First-principles data

formula  symmetry  system  functional  remark  result
MgGa₂Se₂S₂  No. 166  -  r²SCAN+rVV10  -  phonon thermal conductivity κ_ph in the direction where it is highest, from the Boltzmann equation with r2SCAN at room temperature 18.73 W/(m·K)
CaCdSn₂As₄  No. 82  -  r²SCAN+rVV10  -  phonon thermal conductivity κ_ph in the direction where it is highest, from the Boltzmann equation with r2SCAN at room temperature 1.25 W/(m·K)
chalcopyrite AgGaTe₂  -  -  r²SCAN+rVV10  -  phonon thermal conductivity κ_ph in the direction where it is highest, from the Boltzmann equation with r2SCAN at room temperature 1.54 W/(m·K)
Sc2O2Se  P-3m1  temperature: 300  DFT (r2SCAN)  -  phonon thermal conductivity κ_ph in the direction where it is highest, from the Boltzmann equation with r2SCAN at room temperature 12.99 W/(m·K); κ_L (avg., isotopically pure, 300 K, r2SCAN-BTE) 12.74 W/(m·K); Γ_4ph/Γ_total of heat-carrying phonons at room temperature (r2SCAN, BTE) 4.6 %; cutoff MFP giving half of the total lattice thermal conductivity at room temperature by the BTE with the r2SCAN meta-GGA 29.9 nm; lattice thermal conductivity κ_a at room temperature from r2SCAN BTE calculations 12.99 W/(m·K); b-axis lattice thermal conductivity at room temperature from the Boltzmann transport equation with r2SCAN 12.99 W/(m·K)
In₂SbP  No. 115  temperature: 300  r²SCAN+rVV10  -  phonon thermal conductivity κ_ph in the direction where it is highest, from the Boltzmann equation with r2SCAN at room temperature 10.46 W/(m·K); κ_L (avg., isotopically pure, 300 K, r2SCAN-BTE) 9.29 W/(m·K); Γ_4ph/Γ_total of heat-carrying phonons at room temperature (r2SCAN, BTE) 19.6 %; cutoff MFP giving half of the total lattice thermal conductivity at room temperature by the BTE with the r2SCAN meta-GGA 138.6 nm; lattice thermal conductivity κ_a at room temperature from r2SCAN BTE calculations 10.46 W/(m·K); b-axis lattice thermal conductivity at room temperature from the Boltzmann transport equation with r2SCAN 10.46 W/(m·K)
K₂PbIn₂O₆  No. 12  -  DFT (r2SCAN)  -  phonon thermal conductivity κ_ph in the direction where it is highest, from the Boltzmann equation with r2SCAN at room temperature 6.07 W/(m·K)
MgCdZn₂S₄  No. 121  -  r²SCAN+rVV10  -  phonon thermal conductivity κ_ph in the direction where it is highest, from the Boltzmann equation with r2SCAN at room temperature 11.32 W/(m·K)
AlSe  No. 194  temperature: 300, grain: 20  r²SCAN+rVV10  -  phonon thermal conductivity κ_ph in the direction where it is highest, from the Boltzmann equation with r2SCAN at room temperature 34.82 W/(m·K); κ_L (avg., isotopically pure, 300 K, r2SCAN-BTE) 27.39 W/(m·K); Γ_4ph/Γ_total of heat-carrying phonons at room temperature (r2SCAN, BTE) 11.4 %; cutoff MFP giving half of the total lattice thermal conductivity at room temperature by the BTE with the r2SCAN meta-GGA 98.5 nm; lattice thermal conductivity κ_a at room temperature from r2SCAN BTE calculations 34.82 W/(m·K); b-axis lattice thermal conductivity at room temperature from the Boltzmann transport equation with r2SCAN 34.82 W/(m·K)
normal spinel MgIn₂S₄  -  -  DFT (r2SCAN)  -  phonon thermal conductivity κ_ph in the direction where it is highest, from the Boltzmann equation with r2SCAN at room temperature 6.68 W/(m·K)
scheelite-type SrWO₄  -  -  DFT (r2SCAN)  -  phonon thermal conductivity κ_ph in the direction where it is highest, from the Boltzmann equation with r2SCAN at room temperature 3.17 W/(m·K)
CuGaTeSe  No. 25  temperature: 300  DFT (r2SCAN)  without scattering by electrons  phonon thermal conductivity κ_ph in the direction where it is highest, from the Boltzmann equation with r2SCAN at room temperature 10.30 W/(m·K); κ_L (avg., isotopically pure, 300 K, r2SCAN-BTE) 9.65 W/(m·K); lattice thermal conductivity κ_a at room temperature from r2SCAN BTE calculations 10.20 W/(m·K); b-axis lattice thermal conductivity at room temperature from the Boltzmann transport equation with r2SCAN 10.30 W/(m·K); lattice thermal conductivity κ_L in the c direction at room temperature from the phonon BTE with the r2SCAN functional 7.95 W/(m·K)
Sr₂Sn  No. 62  -  DFT (r2SCAN)  -  phonon thermal conductivity κ_ph in the direction where it is highest, from the Boltzmann equation with r2SCAN at room temperature 1.08 W/(m·K)
Ca₅In₂Sb₆  No. 55  -  r²SCAN+rVV10  -  phonon thermal conductivity κ_ph in the direction where it is highest, from the Boltzmann equation with r2SCAN at room temperature 2.03 W/(m·K)
stannite CuZn₂InS₄  -  -  DFT (r2SCAN)  -  phonon thermal conductivity κ_ph in the direction where it is highest, from the Boltzmann equation with r2SCAN at room temperature 13.64 W/(m·K)
La(CN₂)F  No. 63  -  DFT (r2SCAN)  -  phonon thermal conductivity κ_ph in the direction where it is highest, from the Boltzmann equation with r2SCAN at room temperature 3.21 W/(m·K)
BaTi₂O₅  No. 5  -  DFT (r2SCAN)  -  phonon thermal conductivity κ_ph in the direction where it is highest, from the Boltzmann equation with r2SCAN at room temperature 2.93 W/(m·K)
Ag2ZnSnTe4  I-4  -  DFT (r2SCAN)  -  phonon thermal conductivity κ_ph in the direction where it is highest, from the Boltzmann equation with r2SCAN at room temperature 1.72 W/(m·K)
AgZn₂GaS₄  No. 121  -  DFT (r2SCAN)  -  phonon thermal conductivity κ_ph in the direction where it is highest, from the Boltzmann equation with r2SCAN at room temperature 4.96 W/(m·K)
Nd₃NSe₃  No. 62  -  DFT (r2SCAN)  -  phonon thermal conductivity κ_ph in the direction where it is highest, from the Boltzmann equation with r2SCAN at room temperature 3.02 W/(m·K)
CsLiZnS₂  No. 119  -  r²SCAN+rVV10  -  phonon thermal conductivity κ_ph in the direction where it is highest, from the Boltzmann equation with r2SCAN at room temperature 4.03 W/(m·K); κ_lat of a polycrystal with 50 nm grains normalised to the single-crystal value (vdW-corrected r2SCAN, T = 300 K) 55.1 %
La₃CuGeSe₇  No. 173  -  r²SCAN+rVV10  -  phonon thermal conductivity κ_ph in the direction where it is highest, from the Boltzmann equation with r2SCAN at room temperature 2.03 W/(m·K)
MgHg₃S₄  No. 121  temperature: 300  DFT (r2SCAN)  -  phonon thermal conductivity κ_ph in the direction where it is highest, from the Boltzmann equation with r2SCAN at room temperature 0.59 W/(m·K); κ_L (avg., isotopically pure, 300 K, r2SCAN-BTE) 0.57 W/(m·K); Γ_4ph/Γ_total of heat-carrying phonons at room temperature (r2SCAN, BTE) 48.0 %; cutoff MFP giving half of the total lattice thermal conductivity at room temperature by the BTE with the r2SCAN meta-GGA 12.2 nm; lattice thermal conductivity κ_a at room temperature from r2SCAN BTE calculations 0.59 W/(m·K); b-axis lattice thermal conductivity at room temperature from the Boltzmann transport equation with r2SCAN 0.59 W/(m·K)
Cd4GeS6  Cc  -  DFT (r2SCAN)  -  phonon thermal conductivity κ_ph in the direction where it is highest, from the Boltzmann equation with r2SCAN at room temperature 1.41 W/(m·K)
Mg₆Se₅S  No. 12  -  DFT (r2SCAN)  -  phonon thermal conductivity κ_ph in the direction where it is highest, from the Boltzmann equation with r2SCAN at room temperature 5.44 W/(m·K)